## CaCrP2O7 [P-1]
PBEsol+U, of the electrons alone, at long wavelengths results
optical birefringence: 0.051
refraction index: 1.776